DFT results

With PBE0-D3(BJ)//ωB97X-D3(BJ), we obtain for dissociative electron capture by gaseous SbHF to give SbF + H⁻ (remark: not checked against measurements) a thermodynamic threshold energy at 0 K of 1.91 eV.
With PBEsol ΔSCF on r2SCAN geometries, we obtain for the Ge_{Si}–P_{Si} center in beta-silicon nitride (charge -1, atom: N with 1 Si at 1.73 Å, 1 P at 1.74 Å and 1 Ge at 1.83 Å, 1.7 Å from the defect) (remark: such values missed their lab check) a ΔEB(N 1s) relative to the same site in the perfect lattice of -0.45 eV and a N 1s binding energy minus its site-averaged value in the defect-free lattice of -0.36 eV.
Calculations on the reaction of adsorbed Ta(CH₃CH(CH₂)CH₃)Br₄ with adsorbed H to give adsorbed TaBr₄ and CH₃CH(CH₃)CH₃ on Al-terminated Al₃Ta(110) with harmonic transition-state theory on rev-vdW-DF2 (remark: this method missed its lab check on barriers) yield a lg(kf/s⁻¹) at 200 °C, site-normalised, unit coverages of 8.4, a lg(kf/s⁻¹) at 300 °C, site-normalised, unit coverages of 9.3, a lg(kf/s⁻¹) at 400 °C, site-normalised, unit coverages of 10.0 and a log10 of the reverse rate constant in s⁻¹ at 300 °C, per site at unit coverages of -7.0.
With B2GP-PLYP-D3(BJ)//ωB97X-D3(BJ), we obtain for the gas-phase dissociative ionization e⁻ + NHSiMe3 → (CH3)2SiNH + CH3⁺ + 2 e⁻ (parent molecule: trimethylsilylaminyl radical) (remark: not checked against measurements) a thermodynamic threshold energy at 0 K of 11.47 eV.
With r2SCAN molecular dynamics, we obtain for the recoil ejection of SiF from the surface of F-substituted H:Si(100)-(2×1) (5.1 F/nm² replacing H, originally one H per dimer atom) (kick along the outward normal to the group SiF as a whole, which has 3 Si-Si bonds to the surface and whose Si lies 1.52 Å below the highest atom, 1.18 nm² cell at 0 K, one trajectory after a recoil of 8.61 eV) a maximum slab-atom displacement d_max as the SiF clears the surface of 1.14 Å.
With B2GP-PLYP-D3(BJ)//ωB97X-D3(BJ), we obtain for gaseous IrO4⁻ (triplet, anion of: iridium tetroxide) (remark: the singlet is spin-contaminated, so the true gap is probably about twice this) a ΔE(triplet → singlet) excluding zero-point energy of 0.15 eV.
Calculations on Na on Si's site in Si2ON2 (Cmc21) (in the growth that favours it most, with chemical potentials relative to the elements of -1.18 eV for Na and -1.6 eV for Si) with r2SCAN with HSE06 band edges + a polaron self-interaction correction (remark: not converged with the cell's size; not checked against measurements) yield an E_f(q = -2, EF = E_VBM) of 13.56 eV and a defect formation energy with EF halfway between the VBM and CBM of 6.95 eV.
Calculations on the decomposition of surface-bound CH₂CH(CH₂)O to surface-bound CH₂CH(CH)O and hydrogen adatom on Ir(111) with rev-vdW-DF2 (remark: not checked against measurements) yield a reaction energy with each species adsorbed separately of 0.49 eV.
Calculations on the aqueous Si(OH)₂F-OSiH₃ + HF reaction (Si–O cleavage, SiO₂ cluster model) (no further explicit waters, etchant at 1 mol/L, an alternative to the lowest path found, associative path) with r2SCAN-D4/SMD//B3LYP-D4 (remark: this method missed its lab check; the vibrations don't confirm a saddle) yield a ΔG‡(25 °C, largest rise from reactants or any earlier minimum) of 91.7 kJ mol⁻¹.
With harmonic transition-state theory on optB88-vdW//rev-vdW-DF2, we obtain for the decomposition of surface-bound WH₂ to surface-bound WH and hydrogen adatom on W(110) (remark: the same calculation in rev-vdW-DF2 missed its lab check on barriers) a log₁₀ of the forward rate constant kf (s⁻¹) at 200 °C of 7.3, a log₁₀ of the forward rate constant kf (s⁻¹) at 300 °C of 8.4, a log₁₀ of the forward rate constant kf (s⁻¹) at 400 °C of 9.1 and a log10 of the reverse rate constant in s⁻¹ at 300 °C, per site at unit coverages of 10.4.
With DFT-LDA, we obtain for h-BN-like AlN with 83.3% Ga substitution on the cation sublattice, layers constrained to be planar (stress-free, one quasi-random Ga40Al8N48 cell) (remark: not checked against measurements) a relative energy with respect to the wurtzite phase of 454.1 meV per formula unit.
Calculations on the gas-phase dissociation TiPhCl3⁺ → TiCl3⁺ + Ph with ωB97M-V//ωB97X-D3(BJ) (remark: not checked against measurements) yield a dissociation energy (T = 0 K) of 2.55 eV.
With ωB97M-V//ωB97X-D3(BJ), we obtain for the gas-phase dissociation CH2=NH → CH2 + NH (parent molecule: methanimine) (remark: not checked against measurements) a D_0 of 6.74 eV.
With r2SCAN+rVV10//rev-vdW-DF2, we obtain for SiHOC(CF₃)(CHC(CF₃)(O))_ad → hfac_ad + SiH_ad at the ruthenium (0001) surface (hfac: hexafluoroacetylacetonate) (remark: not checked against measurements) a reaction energy with each species adsorbed separately of -0.17 eV.
With HSE06 (relaxed in HSE06), we obtain for H interstitial in amorphous In-Ga-Zn-O (In:Ga:Zn = 3:1:2) (mean over sites) (remark: a learned potential made the glass; not checked against measurements; the RPA puts such levels lower in energy) a (+1/-1) CTL below the CBM (hydridic H only at charge -1) of -1.08 eV.
Calculations on P21/c-ZrO₂ (clamped to the polar phase's (001) plane at +2% biaxial strain, in its own lowest orientation) with r2SCAN meta-GGA (remark: not checked against measurements) yield a minimum pseudocubic lattice parameter of 5.167 Å, an intermediate pseudo-cubic cell parameter of 5.173 Å and a max(apc, bpc, cpc) of 5.392 Å.